Calculated properties

| Compound | Case | Functional | Remark | Projectile depth after 1.2 fs [Å] | Projectile depth after 7.1 fs [Å] | Projectile depth after 13 fs [Å] | Projectile depth after 19.1 fs [Å] | Projectile depth after 25.9 fs [Å] | Projectile depth after 33.3 fs [Å] |
|---|---|---|---|---|---|---|---|---|---|
| Si(100)-(2×1), with one OH and one H on each dimer, and every OH on the same side of the row, after 3.4 exchanges per nm² of OH for Cl | one impact of a neutral 25 eV Ar atom, projectile launched perpendicular to the surface, aimed to miss chlorine at height 1.9 Å by 1.39 Å and silicon at depth 0.1 Å by 1.74 Å, 0 K substrate, negative depths lie above the highest host atom | r²SCAN molecular dynamics | one trajectory, not a mean | -5.33 | -4.68 | -4.03 | -3.38 | -2.75 | -2.16 |